Simulation summary

| Crystal | Space group | Case | Method | Remark | Formation energy [eV] |
|---|---|---|---|---|---|
| Sc3PdAg3O8 | C2/m | neutral missing silver atom (VAg) (site 2 of 2), 30-atom simulation cell, with respect to the elemental phases | r2SCAN+D3(BJ) | - | 1.68 |
| Hf5Zr3C8 | P3m1 | neutral missing zirconium atom (VZr) (site 2 of 3), 48-atom simulation cell, with respect to the elemental phases | PBEsol | - | 8.44 |
| Li2BaNb2O7 | I4/mmm | neutral niobium self-interstitial (Nb_i), 24-atom simulation cell, with respect to the elemental phases | SevenNet-0+D3(BJ) (machine-learned potential) | doubtful: a label or description may not fit the structure that was computed | 0.26 |
| Al2Te2ClBr | Cm | neutral missing aluminum atom (VAl) (next to 1 Br), 36-atom simulation cell, with respect to the elemental phases | GAM | doubtful: it includes the strain energy of another functional's geometry | 1.79 |
| Mg2Zr2Ti | I4/mmm | neutral zirconium self-interstitial (Zr_i), 65-atom simulation cell, with respect to the elemental phases | r2SCAN+SOC | doubtful: it includes the strain energy of another functional's geometry | 3.04 |
| Y3O | P6322 | neutral Y interstitial, 24-atom cell, Y-rich | r²SCAN | - | 2.46 |
| Ca2Pd7GaP3 | I-4m2 | neutral Pd vacancy (site 3 of 4), 26-atom cell, from the pure elements | MACE-MPA-0 (machine-learned potential) | - | 1.34 |
| MgScGa | P31m | neutral missing gallium atom (VGa) (next to 6 Mg and 3 Sc), 27-atom simulation cell, with respect to the elemental phases | LDA | doubtful: it includes the strain energy of another functional's geometry | 2.04 |
| TaRuPtPd | Pmmm | neutral missing tantalum atom (VTa), 32-atom simulation cell, with respect to the elemental phases | PET-OMAD-S (machine-learned potential) | - | 3.68 |
| Sc3ZnAl3Ge2 | P31m | neutral missing germanium atom (VGe), 27-atom simulation cell, with respect to the elemental phases | PET-OMAD-S (machine-learned potential) | - | 2.25 |
| Ga6PAs2Sb3 | P1 | neutral missing gallium atom (VGa) (site 6 of 6), 24-atom simulation cell, with respect to the elemental phases | WC | doubtful: it includes the strain energy of another functional's geometry | 2.19 |
| Sr2IrGe | Amm2 | neutral iridium self-interstitial (Ir_i), 32-atom simulation cell, with respect to the elemental phases | PBEsol | - | 1.29 |
| MnGa2S2Se2 | P1 | neutral selenium antisite on the sulfur site (SeS) (site 1 of 2), 35-atom simulation cell, with respect to the elemental phases | HSE06 | - | 0.20 |
| CdSnS2 | P4/mmm | neutral cadmium self-interstitial (Cd_i), 32-atom simulation cell, with respect to the elemental phases | PET-OMat-S (machine-learned potential) | doubtful: it includes the strain energy of another functional's geometry | 2.56 |
| ZrInSn | Cmcm | neutral missing zirconium atom (VZr), 36-atom simulation cell, with respect to the elemental phases | SevenNet-l3i5 (machine-learned potential) | doubtful: it relaxed to a cell whose proportions differ from the given one's by over 8% | 1.48 |
| MnS2 | Pm | neutral missing sulfur atom (VS) (site 4 of 4), supercell of 24 atoms, under manganese-rich conditions | MACE-MPA-0 (machine-learned potential) | doubtful: it includes the strain energy of another functional's geometry | -0.13 |
| YPt2Zn | P4/mmm | neutral platinum antisite on the yttrium site (PtY), 32-atom simulation cell, with respect to the elemental phases | r²SCAN | - | 2.58 |
| Hf2SnS4Se2 | P3m1 | neutral tin antisite on the hafnium site (SnHf) (next to 3 S and 3 Se), 36-atom simulation cell, with respect to the elemental phases | optB88-vdW | doubtful: it includes the strain energy of another functional's geometry | 4.46 |
| NbW2S3Te3 | Cm | neutral missing sulfur atom (VS) (site 2 of 3), 27-atom simulation cell, with respect to the elemental phases | HSE06 | doubtful: it includes the strain energy of another functional's geometry | 3.19 |
| In4GaP4As | I-4m2 | neutral missing indium atom (VIn) (next to 2 As and 2 P), 30-atom simulation cell, with respect to the elemental phases | PBEsol | - | 2.65 |
| MgZr4InC2 | P-6m2 | neutral missing magnesium atom (VMg), 32-atom simulation cell, with respect to the elemental phases | r2SCAN+SOC | doubtful: it includes the strain energy of another functional's geometry | 1.89 |
| ScCu4P2 | P4_2/mnm | neutral missing phosphorus atom (VP), 28-atom simulation cell, with respect to the elemental phases | r2SCAN+D3(BJ)-ATM | doubtful: it includes the strain energy of another functional's geometry | 2.55 |
| Bi3SbS3Te3 | Cm | neutral S vacancy (next to 3 Sb), 30-atom cell, from the pure elements | r2SCAN+D3(BJ)-ATM | - | 1.46 |
| Bi2S2Se | - | neutral bismuth antisite on the sulfur site (BiS) in a sheet, 35-atom simulation cell, with respect to the elemental phases | PBEsol | - | 1.65 |
| BaCaTa2O6 | P4/mmm | neutral O vacancy (2-fold site), 30-atom cell, from the pure elements | HSE06 | doubtful: it includes the strain energy of another functional's geometry | 4.92 |
| Zr3TiWSi3 | P-6c2 | neutral titanium antisite on the tungsten site (TiW), 32-atom simulation cell, with respect to the elemental phases | PET-OMat-S (machine-learned potential) | - | -1.01 |
| InAl6Sb7 | R3m | neutral missing antimony atom (VSb) (site 6 of 7), 42-atom simulation cell, with respect to the elemental phases | LDA | doubtful: it includes the strain energy of another functional's geometry | 3.52 |
| FrYO2 | P63/mmc | neutral Fr vacancy, 32-atom cell, from the pure elements | r2SCAN+D3(BJ)-ATM | - | 2.51 |
| SrIrRh2Ga4 | R-3m | neutral iridium antisite on the gallium site (IrGa) (13-fold site), 32-atom simulation cell, with respect to the elemental phases | PBEsol | - | 2.13 |
| Sn3GeSi2N8 | R3m | neutral missing nitrogen atom (VN) (next to 1 Ge), 28-atom simulation cell, with respect to the elemental phases | r2SCAN+rVV10 | - | 2.22 |
| Zr4IrGa | I422 | neutral boron interstitial (B_i), 24-atom simulation cell, with respect to the elemental phases | SG4 | doubtful: it includes the strain energy of another functional's geometry | 0.14 |
| LaYO3 | P3m1 | neutral missing oxygen atom (VO) (3-fold site), 30-atom simulation cell, with respect to the elemental phases | WC | doubtful: it includes the strain energy of another functional's geometry | 6.59 |